| Crystal | Case | Method | Remark | C_Q(¹⁷O) [MHz] |
|---|---|---|---|---|
| amorphous form of InGaZnO₄ | O atom (bonded to 2 Ga and 1 Zn; 3.28 Å from the defect) at an O vacancy (charge 0; the missing O was bonded to 1 In and 2 Ga; nearest metals Ga at 1.6 Å, Ga at 1.8 Å, In at 2.3 Å, Zn at 2.9 Å and Zn at 3.0 Å) | HSE06 on r²SCAN geometries | such values missed their lab check; a learned potential made the glass | 4.82 |